| Crystal | System | Method | Remark | Result |
|---|---|---|---|---|
| reaction Ru(C6H6)(chd)* → Ru(C6H6)* + chd* on Ru(0001) precovered with 7.5 O per nm² | 1.59 nm² cell, chd: 1,3-cyclohexadiene | RPBE//rev-vdW-DF2 | the clean surface's value is doubtful; it binds differently on the clean surface | coverage-induced shift of the transition-state energy from its clean-surface value, both relative to the gas phase 2.47 eV |
| a-In–Ga–Zn–O with cation ratio In:Ga:Zn = 1:3:6 | O atom (bonded to 1 In, 1 Ga and 2 Zn; 3.95 Å from the defect) at interstitial H (charge -1; as a hydroxyl; nearest metals Ga at 2.3 Å, Zn at 2.4 Å, Zn at 2.5 Å, Zn at 2.6 Å and Zn at 2.6 Å) | LAK on r²SCAN geometries | such values missed their lab check; a learned potential made the glass; metals trap two of the electrons, and in HSE06 such forms are almost never as stable as charge +1; includes a lasting rearrangement of the glass | electric quadrupole coupling constant C_Q of the O-17 nucleus -2.59 MHz |
| hydroxylated monoclinic HfO2(-111) surface (2.3 terminal OH/nm², 2.3 bridging OH/nm²) | surface O atom (bonded to 3 Hf, and to Hf of the adsorbate; 1.0 Å below the adsorbate-free surface's top heavy atom) beside the adsorbed product of the step O-H* + O-Hf(OMe)3* → (O)2Hf(OMe)2* + MeOH (earlier: Hf(OMe)4 monomer binds at O-H and loses OMe as MeOH), surface coverage 0.76 nm⁻² | r²SCAN ΔSCF on r²SCAN+rVV10 geometries | its lab check passed, but had no case like this; the product may have lower forms | O 1s core ionization energy (relative to the vacuum level of the surface with no adsorbate, calibrated using one experimental peak) 535.41 eV; oxygen 1s core-electron binding energy shift (ΔCEBE) from the same level in the substrate 0.21 eV; O 1s XPS shift due to initial-state effects, measured from the substrate's own peak 0.20 eV; final-state relaxation term in BE(O 1s) − BE(substrate O 1s) 0.01 eV |
| O vacancy in an W(110)–a-SiO2–W(110) sandwich containing 1.8 surplus O atoms per nm² | 9.8 angstrom from the electrode's outer atomic plane at interface no. 2, inside non-crystalline SiO2, bonding partners 2 Si, 8.8×10¹³ per square centimetre | DFT-HSE06 | one site in one model | defect charge state q at the Fermi level of the electrode 0.00 e; ΔN_Bader of the electrode due to the defect (positive for electrons gained) 0.01; shortest distance between Si atoms across the vacancy 2.35 Å |
| InAs (F-43m) with Sn replacing 3.12% of the In atoms (5.6×10²⁰ cm⁻³) | regular array of uncharged dopant atoms, r2SCAN+rVV10-optimized cell of the undoped host, spin-orbit effects omitted | HSE06 on r²SCAN geometries | this method missed its lab check | calculated change in E_g on adding as many electrons to the undoped host in jellium -0.036 eV |
| amorphous In-Zn oxide (In:Zn = 1:3) | 11 non-hydroxyl O atoms (those within 4 Å of the defect) at interstitial H (charge -1; as a hydroxyl; nearest metals Zn at 2.2 Å, Zn at 2.3 Å, In at 2.5 Å, In at 2.6 Å and In at 2.6 Å) | DFT-r2SCAN | not checked against measurements; a learned potential made the glass; it may ionize in a larger cell; metals trap two of the electrons, and in HSE06 such forms are almost never as stable as charge +1; includes a lasting rearrangement of the glass; without the cell's charged background, about 0.2 eV higher per unit of positive charge | mean initial-state chemical shift in O 1s binding energy with respect to the same sites in the defect-free host -0.22 eV |
| dication [La(C5H7O2)(H2O)7]²⁺ in water | tricapped trigonal prismatic, singlet, ligand bound by 2 carbonyl O; ligand, in any protonation state: acetylacetonate | ωB97M-V/SMD//B3LYP-D4 with no outer waters | - | highest occupied molecular orbital (HOMO) energy -8.742 eV; LUMO energy (may be a diffuse state) 0.285 eV; solvation energy from a continuum solvent model -842.2 kJ mol⁻¹; μ (center-of-mass origin) 11.24 D |
| clean Cu(111) | reaction [C4H9S]* + Si2Cl6 → Cl* + [C4H9S]Si(SiCl3)Cl2 at a full inhibitor layer of butanethiol (bound by BuSH → C4H9S* + ½ H2; 6.1 per nm²), lateral cell area 1.48 nm², under 10 Pa of gas | transition-state theory on r²SCAN+rVV10 | not checked against measurements; a surface atom is drawn up, over an unknown barrier; an inhibitor lifts off the surface, over an unknown barrier; from a constrained structure, not a true saddle; the final products' energy is unknown; with estimated vibrations | log10 of net reaction events per site per second at 250 °C, disregarding competing reactions -29.9; log10 of net reaction events per site per second at 400 °C, disregarding competing reactions -23.3; log10 of net reaction events per site per second at 550 °C, disregarding competing reactions -19.0 |
| pair of neutral F and Mg atoms in vacuum | lowest potential curve found, separated-atom asymptote set to zero | scalar-relativistic ωB97M-V | not checked against measurements | V(r = 1.5 Å) -3.283 eV |
| diamond (carbon) | cobalt at an interstitial site, defects of charge -1 at 1 × 10²⁰ cm⁻³, no scattering by free electrons or holes | r²SCAN + T-matrix and Boltzmann transport | this method missed its lab check on dopants that give free carriers | decrease in the lattice contribution to the thermal conductivity at room temperature 83 %; Δ(1/κ) at room temperature 2.1 m K/kW |
| inward diffusion of N at the Ir(111) surface | the most weakly bound atom of an adsorbed layer of 10.3 N atoms/nm² (6 per cell), with the others left on the surface, from its most stable site up to 2.15 Å deep to that 2.15 to 4.3 Å deep | rev-vdW-DF2 + harmonic transition-state theory | not checked against measurements | log10 k (k in s⁻¹) at 200 °C -10.2; log10 k (k in s⁻¹) at 300 °C -6.1; log10 k (k in s⁻¹) at 400 °C -3.2 |
| [Ca(C6H5O7)(H2O)5]− in water | dodecahedral, singlet, ligand bound by 1 alcohol OH and 2 carboxyl O, protonated at coordinated alcohol O; ligand, in any protonation state: citrate | B3LYP-D4/C-PCM with no outer waters | - | O–H bond length of the H with the most positive partial charge 0.970 Å; E_ZPE 622.0 kJ mol⁻¹; number of atoms directly bonded to the calcium atom 8 |